When CAS2 (CaAl2Si2O8) in P42nm is calculated with r2SCAN, the ΔH_f is -3.21 eV/atom. Measurements on CaAl2Si2O8 (triclinic, P-1) find a formation enthalpy of -4229.1 kJ/mol, or -3.3717 eV/atom (298.15 K).

When Sb1 Te2 in C2/m is calculated with r2SCAN+rVV10, the ΔH_f is -0.07 eV/atom.

We ran r2SCAN on Ag3 Cs1 S2 in R-3m and found that its ΔH_f is -0.42 eV/atom.

When ordered Ba0.5Sr0.5Ru2As2 in P4/mmm is calculated with r2SCAN, the ΔH_f is -0.79 eV/atom.

When Ac1 Al1 Ca1 O4 in I4mm is calculated with r2SCAN, the ΔH_f is -3.43 eV/atom.

When LaZnNS in P63mc is calculated with HSE06, the ΔH_f is -1.32 eV/atom.

When rubidium hexafluorotantalate (RbTaF6) in F-43m is calculated with PBE, the ΔH_f is -3.24 eV/atom.

We ran r2SCAN on Bi2 Co2 Cs1 in I4/mmm and found that its ΔH_f is 0.11 eV/atom.

When As1 C1 Ta3 in Cmcm is calculated with r2SCAN, the ΔH_f is -0.56 eV/atom.

We ran r2SCAN on Mn1 Pt1 Rh1 Zn1 in P4mm and found that its ΔH_f is -0.57 eV/atom.

When ordered CuBr0.5Cl0.5 in P-4m2 is calculated with r2SCAN+rVV10, the ΔH_f is -0.44 eV/atom.

When Cs3 F6 Ga1 in C2/m is calculated with r2SCAN+rVV10, the ΔH_f is -3.10 eV/atom.

When Cs1 Li2 O9 W3 in P6/mmm is calculated with r2SCAN, the ΔH_f is -2.26 eV/atom.

When PuB2 in P6/mmm is calculated with r2SCAN, the ΔH_f is -0.48 eV/atom.

When CoPO4·H2O in C2/c (no spin) is calculated with r2SCAN+U, the ΔH_f is -1.66 eV/atom.

When thulium orthochromite (TmCrO3) in Pnma is calculated with PBE, the ΔH_f is -2.83 eV/atom.

When F3 Fe5 O5 in P1 is calculated with r2SCAN+U, the ΔH_f is -1.89 eV/atom.

When Au2 C4 Cs2 N4 Pt1 in C2/m is calculated with r2SCANh, the ΔH_f is -0.04 eV/atom.

When B2 O6 Ti1 Tl2 in R-3 (spin-unpolarized) is calculated with r2SCAN+rVV10, the ΔH_f is -2.36 eV/atom.

When Co1 Fe3 Li4 O8 in R-3m is calculated with r2SCAN, the ΔH_f is -1.82 eV/atom.

We ran r2SCAN on Ca2 Ga1 O6 Ta1 in R-3 and found that its ΔH_f is -3.03 eV/atom.

We ran r2SCAN on Cs2AgCuF6 in Fm-3m and found that its ΔH_f is -2.24 eV/atom.

When Ag2WTcO6 in P21/c is calculated with r2SCAN+U, the ΔH_f is -1.43 eV/atom.

When Fe2 Ni2 O9 Tc2 in P-3c1 is calculated with r2SCAN+U, the ΔH_f is -1.57 eV/atom.